1. α-cristobalite SiO$_{2}$(101) slab terminated by 4.9 single Si–OH groups per nm² of surface, etch step (*NH)Si(CH3)3 + HF(g) + H2O(g) → *NH2 + H2O(g) + SiF(CH3)3(g) (HF breaking the last Si-N back bond, with H2O as the proton's relay), 1.63 nm² cell: HSE06-D3(BJ)//r²SCAN+rVV10 with a CCSD(T) cluster correction (remark: not checked against measurements; a proton is already shared or passed in the adsorbed state) combined adsorption energy E$_{ads}$ of both molecules in the pre-reaction complex (negative if favourable) -1.32 eV